Calculated properties

Formula & Space group & System & Theory & Ionization potential (IP) [eV] \\
\hline
(100) CdZn$_{2}$S$_{3}$ surface & I$\bar{4}$m2 & 5.9 Å thick film & GGA-PBE & 5.9 \\